compound  space group  system  functional  remark  E_surf [J/m^2]
(010)-oriented Hf2N5NbZr2 surface  Imm2, orthorhombic  film thickness 9.0 Å  PBEsol  -  1.60
(11-20)-oriented GeNaP surface  P63mc, hexagonal  film thickness 5.4 Å  HSE06  -  0.51
(100)-oriented MnNi2Zn surface  I4/mmm, tetragonal  film thickness 3.7 Å  WC  doubtful: it includes the strain energy of another functional's geometry  2.43
(110)-oriented InRhRuTi surface  F-43m, cubic  film thickness 4.4 Å  HISS  doubtful: it includes the strain energy of another functional's geometry  2.10
lithium hexahydridoplatinate(IV)  Fm-3m, cubic  (111) facet, film thickness 11.4 Å  PBEsol  -  0.19
Sc3As2Se  Immm  (010) surface, 10.8 Å film  optB88-vdW  doubtful: it includes the strain energy of another functional's geometry  0.78
Ag2HgSiS3Te  Cm  (010) surface, 4.0 Å film  PET-MAD-S 1.6 (machine-learned potential)  -  0.33
(10-10)-oriented Mg5Y surface  R32, rhombohedral  film thickness 8.0 Å  MEAM (force field)  -  1.00
(110)-oriented AlMgNiRu surface  F-43m, cubic  film thickness 12.6 Å  r²SCAN+rVV10  -  2.25
(100)-oriented BaFeSi3 surface  I4mm, tetragonal  film thickness 12.7 Å  r2SCAN  doubtful: it includes the strain energy of another functional's geometry  0.42
SrLaAgSe3  P21/m  (001) surface, 9.7 Å film  SevenNet-0 (machine-learned potential)  -  0.37
(001)-oriented palladium phosphide sulfide surface  P213, cubic  film thickness 11.6 Å  PET-OMat-S (machine-learned potential)  -  0.36
(10-10)-oriented Ge2RuSc6 surface  P-62m, hexagonal  film thickness 12.5 Å  r2SCAN  -  1.26
NaBa2RuO6  Fm-3m  (110) surface, 11.6 Å film  HSE06  doubtful: it includes the strain energy of another functional's geometry  0.34
(100)-oriented NSb2Sr4 surface  I4/mmm, tetragonal  film thickness 5.0 Å  HISS  doubtful: it includes the strain energy of another functional's geometry  0.58
(010)-oriented Ag2GeK2Se4 surface  Fddd, orthorhombic  film thickness 13.7 Å  PET-OMAD-S (machine-learned potential)  -  0.24
Ra2Sn  Fm-3m  (111) surface, 9.8 Å film  WC  doubtful: it includes the strain energy of another functional's geometry  0.32
(110)-oriented AgCl6Cs2Ir surface  Fm-3m, cubic  film thickness 14.2 Å  HSE06  -  0.21
(110)-oriented PbYb surface  P4/mmm, tetragonal  film thickness 7.5 Å  r²SCAN+SOC  doubtful: it includes the strain energy of another functional's geometry  0.61
(001)-oriented O5TiV2 surface  Cmcm, orthorhombic  film thickness 4.9 Å  PBEsol  -  1.29
(110)-oriented PtRhW surface  I4mm, tetragonal  film thickness 9.7 Å  r2SCAN  -  2.84
Hf2RuAu6  C2/m  (100) surface, 12.0 Å film  r2SCAN  -  1.33
(100)-oriented Hf3P surface  I-4, tetragonal  film thickness 10.6 Å  PBEsol  -  2.19
(110)-oriented Co2Fe3 surface  P4/mmm, tetragonal  film thickness 7.9 Å  SevenNet-l3i5 (machine-learned potential)  -  2.37